Crystal & Symmetry & Functional & G [GPa] & Elastic modulus [GPa] & ν & Volumetric mass density [g/cc] & Bulk modulus under hydrostatic loading [GPa] & Ranganathan–Ostoja-Starzewski anisotropy index & expt. \\
\hline
Zr6IrPd & I4/mmm & r2SCAN meta-GGA & 50.3 & 133 & 0.32 & 8.56 & 121 & 0.49 & - \\
Ti$_{4}$Ga$_{2}$CO & P-3m1 & r2SCAN meta-GGA & 105 & 258 & 0.23 & 5.64 & 159 & 0.11 & - \\
YZr$_{2}$Nb & P4/mmm & r2SCAN meta-GGA & 27.6 & 73.8 & 0.34 & 6.28 & 75.8 & 0.61 & - \\
LaRu2CP & Cmcm & r2SCAN meta-GGA & 78.8 & 207 & 0.31 & 8.16 & 180 & 0.36 & - \\
Sr$_{2}$La$_{4}$Mg$_{2}$RuO$_{12}$ & I4/mmm & r2SCAN meta-GGA & 84.2 & 212 & 0.26 & 6.25 & 145 & 0.20 & - \\
Ba$_{2}$ScMoO$_{6}$ & I4/mmm & r²SCAN+U & 87.8 & 222 & 0.27 & 6.16 & 159 & 0.14 & - \\
YHfZr$_{2}$P$_{4}$ & P2/m & r2SCAN meta-GGA & 78.5 & 196 & 0.25 & 6.19 & 129 & 1.2 & - \\
magnesium boron nitride & P4/mmm & r2SCAN meta-GGA & 59.8 & 154 & 0.29 & 2.80 & 124 & 2.5 & Mg3BN3 (hexagonal, Mg3BN3(I), low-pressure phase, P63/mmc): density = 2.4 g/cm³ (calculated from lattice parameters) \\